Relaxed structures from a DFT study of interstitial F near the interface of amorphous Al2O3 on amorphous InGaZn4O7

They can include metastable forms and reference structures, such as a clean host or a free molecule. Learned potentials proposed many of the starting structures, and made any amorphous part.

A periodic cell (Al52FGa11In11O155Zn44, net moment 1 μB), relaxed in HSE06:
274
Lattice="11 0 0 0 11 0 0 0 25.5228" pbc="T T T"
Al 3.606 1.345 0.025
Zn 3.568 4.389 0.039
Zn 0.551 1.341 0.202
O 5.517 3.884 0.164
O 8.56 7.763 0.159
Al 10.693 4.594 0.356
Zn 2.235 6.971 0.351
Zn 10.513 7.912 0.445
Zn 5.078 8.635 0.361
Ga 6.631 0.495 0.494
O 7 9.728 0.555
In 7.564 5.828 0.665
O 3.186 8.834 0.757
Zn 8.614 2.282 1.414
O 2.993 5.615 1.419
O 6.001 7.208 1.408
O 3.954 1.854 1.684
O 10.429 1.552 1.836
O 6.863 1.355 2.097
O 7.773 3.968 2.061
O 10.874 4.487 2.135
O 0.863 7.603 2.097
In 7.747 8.454 2.097
In 5.719 3.192 2.259
Zn 4.459 6.524 2.375
O 8.631 6.578 2.537
Zn 1.373 5.71 2.582
Zn 2.366 8.905 2.608
Zn 10.737 10.892 2.812
O 9.539 9.359 2.934
Ga 3.056 0.957 3.046
O 1.687 10.685 3.017
Zn 0.338 2.789 3.162
O 4.872 4.873 3.298
In 8.945 4.821 3.631
Zn 10.497 7.707 3.553
O 3.792 7.915 3.616
O 6.956 9.581 3.619
O 4.404 0.013 3.841
O 2.184 2.448 3.793
Zn 6.307 0.643 3.852
O 5.549 2.544 4.355
O 1.971 5.462 4.449
Zn 5.29 8.938 4.433
In 3.447 3.853 4.635
Ga 8.635 10.004 4.578
O 10.213 3.387 4.692
O 10.273 0.149 4.789
Zn 5.763 5.707 4.823
O 0.918 8.367 4.878
O 9.97 6.291 5.007
Zn 2.61 7.318 5.082
O 7.672 0.419 5.346
O 7.587 5.014 5.276
Zn 0.977 10.299 5.284
O 6.343 7.361 5.548
Zn 4.26 0.459 5.727
In 0.396 4.823 5.733
O 8.927 8.61 5.741
Zn 9.427 1.54 5.933
Ga 8.118 6.857 5.892
O 4.652 4.633 6.08
O 2.413 0.216 6.218
In 6.454 3.212 6.18
O 5.104 9.738 6.192
In 10.724 7.912 6.608
O 1.817 3.581 6.673
O 3.245 7.735 6.854
Zn 6.64 10.807 6.912
O 5.375 1.454 7.013
Zn 1.53 1.66 7.042
O 8.195 2.449 7.141
Zn 5.323 8.131 7.225
O 0.573 6.147 7.419
O 0.719 9.482 7.456
Zn 2.765 9.585 7.472
O 10.713 1.463 7.601
O 8.759 6.924 7.708
Zn 4.706 5.12 7.962
O 6.275 4.046 8.186
Zn 2.334 6.786 8.244
Zn 9.721 2.852 8.549
Ga 1.992 3.832 8.527
O 5.618 6.76 8.525
O 6.778 9.661 8.457
Zn 4.252 1.172 8.577
Zn 0.049 10.826 8.669
Zn 7.018 2.371 8.804
Zn 7.333 5.627 8.832
O 2.576 2.117 8.895
O 3.838 10.298 8.935
Zn 10.285 5.704 8.97
O 3.139 5.122 9.106
In 8.343 8.523 9.128
O 8.815 4.467 9.339
O 0.427 4 9.436
O 9.517 10.123 9.707
O 5.704 1.409 9.923
O 2.37 7.742 9.861
O 8.588 2.043 10.076
Zn 5.725 10.253 10.104
O 10.49 7.109 10.27
O 1.184 10.954 10.272
O 7.559 7.087 10.389
Zn 5.549 7.283 10.385
In 2.859 9.605 10.716
Ga 8.599 0.375 10.833
In 2.164 1.683 10.974
Ga 8.455 3.671 11.113
Ga 1.114 7.273 11.091
Zn 3.512 5.103 11.202
O 4.79 8.847 11.235
O 6.633 3.89 11.347
Ga 5.429 2.472 11.385
Zn 0.447 4.39 11.402
O 7.185 10.434 11.397
O 3.731 3.182 11.488
Zn 10.807 9.947 11.458
Zn 9.007 6.941 11.698
O 3.513 0.322 11.814
O 9.636 4.924 11.845
O 4.975 6.147 11.935
O 1.763 5.763 12.042
O 1.224 8.797 12.09
O 9.822 0.433 12.184
O 0.772 2.647 12.173
O 9.416 8.663 12.571
Zn 6.492 5.289 12.762
O 8.475 2.62 12.878
Zn 4.785 7.867 12.972
Zn 7.795 9.629 13.04
O 5.645 1.663 13.142
Ga 10.214 1.98 13.144
Al 4.137 0.55 13.415
O 8.018 6.22 13.584
Zn 9.717 5.3 13.801
Zn 10.88 8.541 13.825
O 3.078 7.548 13.881
Al 2.093 6.082 13.973
Ga 7.151 2.422 14.121
Zn 4.358 3.258 14.065
O 6.369 8.35 14.116
Zn 1.594 2.672 14.156
O 2.795 4.452 14.237
O 0.331 6.614 14.237
O 3.216 1.676 14.289
O 4.252 10.009 14.332
O 10.541 3.698 14.354
O 6.25 4.089 14.362
O 0.194 1.246 14.463
O 7.246 10.68 14.63
O 1.238 9.632 14.821
Al 7.652 7.359 14.902
Al 2.863 8.945 14.925
Al 5.813 9.804 15.247
O 9.186 8.019 15.447
Al 0.371 10.984 15.592
O 7.815 1.924 15.791
Al 8.161 0.208 16.021
O 4.468 5.722 16.037
O 1.975 6.046 16.029
O 4.613 3.26 16.143
Al 10.769 3.739 16.07
Al 3.045 4.428 16.132
Al 5.988 4.803 16.065
Al 0.324 6.671 16.058
O 9.73 10.441 16.059
O 1.521 3.283 16.238
O 7.024 6.467 16.317
O 10.167 5.396 16.483
O 5.325 0.196 16.556
O 3.22 8.453 16.579
O 6.378 8.96 16.706
O 7.457 4.236 17.02
O 0.398 8.204 16.984
Al 9.721 8.853 16.954
O 0.984 0.549 17.055
Al 4.842 1.809 17.109
O 9.878 2.88 17.251
Al 3.46 6.495 17.36
Al 1.637 2.03 17.52
Al 7.979 2.59 17.537
Al 8.609 5.533 17.506
O 7.712 0.079 17.755
F 9.185 7.261 17.809
Al 6.292 7.542 17.767
Al 1.94 8.682 17.799
O 3.104 4.721 17.921
O 3.298 1.562 17.955
Al 6.075 10.312 17.988
O 6.163 2.392 18.198
O 4.973 6.58 18.444
O 2.401 7.212 18.608
O 9.534 9.542 18.647
O 7.381 6.437 18.82
O 1.103 2.972 18.913
O 2.211 10.029 18.86
O 8.788 1.966 19.108
Al 10.214 3.128 19.085
O 9.19 4.667 19.073
O 5.94 8.85 19.064
Al 8.95 0.19 19.229
O 5.079 0.168 19.337
Al 3.309 0.357 19.258
Al 2.515 4.199 19.47
Al 5.695 3.069 19.732
Al 9.937 8.505 19.999
O 3.915 3.101 20.112
O 6.42 4.652 20.125
O 1.135 5.298 20.067
Al 5.183 5.941 20.089
O 0.668 8.387 20.148
O 10.669 0.291 20.28
Al 8.154 5.494 20.265
Al 2.001 6.975 20.319
O 9.086 7.064 20.398
Al 1.142 10.139 20.421
O 7.752 10.836 20.545
O 3.566 5.574 20.634
Al 5.01 8.65 20.57
O 2.42 0.422 20.791
Al 6.1 0.353 20.885
O 10.528 3.067 20.93
O 3.282 8.335 20.97
O 5.871 2.071 21.169
O 5.819 7.171 21.202
Al 0.599 4.362 21.43
O 9.501 9.179 21.617
Al 10.731 1.463 21.661
O 5.276 9.989 21.654
Al 4.209 2.643 21.862
O 2.207 3.75 22.052
O 8.444 5.522 22.052
O 1.824 6.625 22.129
Al 8.992 7.326 22.163
Al 8.416 10.503 22.202
O 0.937 10.061 22.356
O 9.225 1.15 22.519
Al 3.28 5.339 22.509
Al 2.322 0.322 22.577
Al 2.954 8.068 22.739
O 3.93 1.149 22.779
O 4.708 4.086 22.826
O 1.045 1.63 22.929
O 6.827 0.325 22.971
O 10.82 4.775 22.986
O 7.611 7.919 23.013
Al 5.948 7.227 23.093
O 4.19 6.833 23.167
O 10.424 7.473 23.223
O 7.563 3.387 23.409
Al 8.992 4.561 23.382
Al 10.609 9.29 23.354
Al 5.045 10.564 23.379
Al 7.884 1.659 23.542
O 3.241 9.841 23.475
Al 0.813 6.356 23.65
Al 1.625 3.28 23.78
O 8.958 9.941 23.863
Al 6.04 4.219 24.003
O 2.274 5.097 24.089
O 5.739 8.874 24.079
O 6.524 5.882 24.211
O 1.915 7.865 24.203
Al 7.695 8.891 24.541
O 2.998 2.74 24.764
Al 2.102 9.568 24.989
O 5.037 0.41 25.071
O 0.387 3.169 25.119
O 9.08 4.74 25.148
O 0.282 9.525 25.067
O 8.004 1.466 25.263
O 0.334 6.161 25.417
O 2.16 0.318 25.478

A periodic cell (Al52Ga11In11O155Zn44), relaxed in r2SCAN:
273
Lattice="11 0 0 0 11 0 0 0 25.5228" pbc="T T T"
Al 3.634 1.37 0.041
Zn 3.578 4.4 0.071
Zn 0.563 1.339 0.241
O 5.528 3.905 0.164
O 8.571 7.752 0.177
Al 10.699 4.574 0.362
Zn 5.092 8.645 0.429
Ga 6.641 0.502 0.536
Zn 2.23 7.016 0.455
Zn 10.513 7.898 0.485
O 7.005 9.733 0.611
In 7.559 5.793 0.7
O 3.214 8.879 0.812
Zn 8.619 2.303 1.449
O 2.993 5.599 1.444
O 6.006 7.194 1.43
O 3.953 1.883 1.693
O 10.413 1.538 1.819
O 6.871 1.368 2.133
O 7.73 3.963 2.064
O 10.858 4.453 2.14
O 0.894 7.593 2.07
In 7.751 8.424 2.149
In 5.68 3.178 2.302
Zn 4.476 6.489 2.4
O 8.674 6.553 2.527
Zn 1.359 5.663 2.603
Zn 2.373 8.896 2.681
Zn 10.722 10.875 2.79
O 9.557 9.322 2.962
O 1.68 10.686 2.995
Ga 3.063 0.948 3.053
Zn 0.332 2.754 3.175
O 4.867 4.845 3.343
Zn 10.524 7.662 3.52
In 8.936 4.79 3.633
O 3.811 7.886 3.618
O 6.981 9.564 3.678
O 4.438 10.934 3.742
Zn 6.361 0.566 3.828
O 2.159 2.421 3.79
O 5.413 2.435 4.443
Zn 5.238 8.989 4.42
O 1.929 5.462 4.463
Ga 8.691 9.999 4.626
O 10.174 3.334 4.697
In 3.395 3.842 4.711
O 10.311 0.148 4.774
Zn 5.744 5.77 4.828
O 0.993 8.4 4.782
O 9.941 6.341 5.004
Zn 2.633 7.258 5.077
Zn 1.09 10.367 5.186
O 7.697 0.431 5.347
O 7.56 5.002 5.266
O 6.389 7.408 5.532
Zn 4.413 0.681 5.598
Zn 9.449 1.618 5.83
In 0.338 4.824 5.775
Ga 8.164 6.866 5.884
O 8.945 8.668 5.89
O 2.554 0.344 6.07
O 4.679 4.672 6.096
In 6.465 3.264 6.163
O 5.019 9.795 6.199
In 10.842 8.018 6.542
O 1.892 3.629 6.644
O 3.324 7.71 6.817
Zn 1.568 1.699 6.918
Zn 6.671 10.752 6.88
O 5.497 1.446 7.093
O 8.217 2.471 7.12
Zn 5.404 8.119 7.181
Zn 3.016 9.665 7.214
O 0.92 9.584 7.332
O 0.566 6.234 7.446
O 10.754 1.522 7.507
O 8.658 6.776 7.722
Zn 4.649 5.08 7.973
Zn 2.363 6.832 8.197
O 6.204 3.971 8.259
Zn 9.719 2.886 8.435
O 6.795 9.543 8.387
Zn 4.225 1.205 8.53
Ga 1.97 3.851 8.51
O 5.586 6.725 8.501
Zn 0.087 10.868 8.471
Zn 6.955 2.217 8.669
Zn 7.261 5.591 8.714
O 2.563 2.13 8.869
Zn 10.206 5.746 8.863
O 3.884 10.308 8.873
O 3.09 5.163 9.141
In 8.374 8.392 9.119
O 8.768 4.462 9.25
O 0.379 4.026 9.399
O 9.547 10.108 9.571
O 2.176 7.787 9.822
O 5.708 1.306 9.923
Zn 5.682 10.154 9.956
O 8.605 1.993 10.06
O 1.179 10.983 10.15
O 10.207 7.126 10.306
Zn 5.535 7.24 10.345
O 7.493 7.056 10.475
Ga 8.495 0.271 10.635
In 2.851 9.601 10.57
In 2.127 1.707 10.942
Ga 8.353 3.688 10.894
Ga 0.893 7.268 10.97
Zn 3.466 5.074 11.141
O 4.731 8.805 11.164
Zn 10.845 10.027 11.154
Ga 5.374 2.386 11.343
Zn 0.299 4.324 11.343
O 7.15 10.277 11.271
O 3.69 3.14 11.402
O 6.602 3.767 11.428
O 3.366 0.231 11.821
O 9.496 4.798 11.841
O 4.922 6.125 11.895
Zn 8.828 6.809 11.864
O 1.561 5.786 11.959
O 0.545 2.531 12.114
O 0.916 8.756 12.059
O 9.578 0.083 12.185
Zn 6.306 5.162 12.788
Zn 4.826 7.887 12.903
Ga 10.084 1.65 12.968
Zn 7.721 9.726 12.993
O 8.487 2.576 13.136
O 5.502 1.584 13.155
Al 3.936 0.555 13.418
O 9.003 8.28 13.37
O 3.494 4.955 13.639
O 7.878 5.978 13.632
Zn 9.115 4.498 13.747
Al 2.064 6.233 13.658
O 3.063 7.677 13.736
Zn 10.899 8.617 13.706
O 2.947 1.826 14.031
Zn 4.347 3.186 14.017
Zn 1.295 2.743 14.143
O 6.342 8.459 14.08
Ga 7.039 2.156 14.213
O 6.23 3.939 14.439
O 10.966 1.27 14.479
O 10.713 3.984 14.538
O 0.617 6.866 14.519
O 4.155 10.1 14.454
O 2.372 4.687 14.644
O 7.157 10.869 14.603
Al 7.758 7.421 14.717
O 1.205 9.708 14.836
Al 2.804 8.939 14.913
Al 5.789 9.831 15.259
Al 0.287 0.018 15.593
O 7.797 1.92 15.92
Al 6.117 4.974 15.96
Al 10.77 6.971 16.009
O 9.153 7.75 15.97
O 9.634 10.39 15.997
Al 8.076 0.205 16.091
O 4.406 2.955 16.064
O 4.392 5.526 16.129
O 6.804 6.601 16.053
Al 10.859 3.88 16.242
Al 3.158 4.164 16.325
O 1.534 3.238 16.386
O 3.1 8.213 16.512
O 5.333 0.147 16.638
O 6.543 9.028 16.698
O 10.333 5.505 16.822
O 7.509 4.323 16.98
O 0.803 0.558 17.11
O 0.324 8.254 17.142
Al 9.71 9.029 17.104
Al 4.835 1.734 17.209
O 9.856 3.014 17.333
Al 3.66 6.463 17.518
Al 1.59 1.957 17.646
Al 7.978 2.647 17.569
Al 8.745 5.377 17.689
Al 6.524 7.5 17.715
O 7.751 0.053 17.84
Al 1.94 8.614 17.848
O 3.267 1.508 18.028
O 2.975 4.785 17.966
Al 6.126 10.272 18.048
O 6.164 2.47 18.19
O 5.166 6.523 18.433
O 7.877 6.661 18.524
O 2.507 7.196 18.661
O 9.473 9.477 18.769
O 2.269 10.019 18.822
O 1.101 2.944 19.019
O 5.933 8.813 19.049
O 8.779 1.963 19.139
Al 10.209 3.1 19.202
O 9.204 4.614 19.244
Al 8.948 0.2 19.318
Al 3.377 0.3 19.311
O 5.15 0.193 19.375
Al 2.507 4.207 19.586
Al 5.778 3.141 19.758
O 3.981 3.149 20.109
O 6.503 4.731 20.091
O 1.129 5.336 20.1
Al 5.236 5.957 20.117
O 0.751 8.425 20.147
Al 10.02 8.537 20.137
Al 8.176 5.676 20.237
O 10.7 0.299 20.285
Al 2.049 6.985 20.371
O 9.311 7.048 20.519
Al 1.196 10.157 20.453
O 3.594 5.608 20.629
Al 5.06 8.658 20.593
O 7.775 10.819 20.613
O 2.473 0.397 20.814
Al 6.143 0.383 20.973
O 10.528 3.055 21.016
O 3.329 8.351 20.995
O 5.945 2.119 21.174
O 5.901 7.185 21.2
Al 0.563 4.405 21.464
Al 10.764 1.448 21.724
O 9.567 9.23 21.703
O 5.312 9.988 21.684
Al 4.283 2.656 21.866
O 2.204 3.791 22.014
O 8.381 5.585 22.082
O 1.854 6.664 22.163
Al 9.044 7.32 22.259
Al 8.423 10.492 22.286
O 0.963 10.089 22.385
Al 3.305 5.357 22.534
Al 2.372 0.327 22.621
O 9.25 1.14 22.563
O 3.993 1.153 22.752
O 4.736 4.119 22.803
Al 2.993 8.087 22.785
O 1.108 1.642 22.934
O 6.837 0.351 22.983
O 10.793 4.851 22.991
O 7.64 7.999 23.019
Al 5.995 7.246 23.122
O 4.237 6.845 23.154
O 10.465 7.517 23.307
O 7.56 3.397 23.397
Al 8.966 4.592 23.38
Al 10.633 9.333 23.428
Al 5.075 10.552 23.422
O 3.275 9.852 23.499
Al 7.904 1.683 23.577
Al 0.847 6.374 23.703
Al 1.676 3.278 23.785
O 8.973 9.972 23.948
Al 6.05 4.241 24.013
O 2.293 5.092 24.083
O 5.755 8.879 24.126
O 6.561 5.9 24.21
O 1.969 7.869 24.262
Al 7.713 8.904 24.606
O 3.081 2.756 24.721
Al 2.134 9.582 25.046
O 5.056 0.42 25.086
O 0.431 3.166 25.107
O 9.085 4.719 25.149
O 0.315 9.542 25.122
O 8.001 1.483 25.291
O 2.186 0.354 25.442
O 0.351 6.144 25.443
